With TASK, we obtain for Cs<sub>8</sub>In<sub>4</sub>SeCl<sub>19</sub> (I4/mmm) a largest on-site spin moment of 0.533 μB.